Computed values

With PET-OMAD-S (machine-learned potential), we obtain for vanadium-site Cd (Cd_V) in Cu3Au-type VIr₃ (1 in 8) an energy of substitution of 2.4 eV.
Calculations on Si-site Al (Al_Si) (site 1 of 2) in orthorhombic Sn₃Ge₂Si (Pmm2, no. 25) (1 in 4) with PET-MAD-S 1.6 (machine-learned potential) yield an energy of substitution of -0.3 eV.
Calculations on Se-site Br (Br_Se) (site 2 of 2) in monoclinic Cu₂Al₂Se₃Te (C2, no. 5) (1 in 12) with DFT-r2SCAN yield an energy of substitution of 2.0 eV.
With vdW-DF2, we obtain for In-site Ir (Ir_In) in ε-indium sulfide (1 in 12) (remark: doubtful: it includes the strain energy of another functional's geometry) an energy of substitution of 0.8 eV.
Calculations on As-site Ge (Ge_As) (next to 4 Al) in monoclinic Ga₃Al₂As₃Sb₂ (C2, no. 5) (1 in 9) with DFT-HSE06 (remark: doubtful) yield an energy of substitution of 2.0 eV.
With DFT-HSE06, we obtain for O-site F (F_O) (site 1 of 3) in keatite (silica) (P4₃2₁2, no. 96) (1 in 24) an energy of substitution of 2.7 eV.
Calculations on Ca substituting for Sr in Sr2Au4Ge3Sb (C222) (1 in 6) with DFT-PBEsol yield an energy of substitution of 0.3 eV.
With LAK, we obtain for W-site vanadium in tetragonal Al₂WO₆ (P4₂/mnm, no. 136) (1 in 4) (remark: doubtful: it includes the strain energy of another functional's geometry) an energy of substitution of 1.7 eV.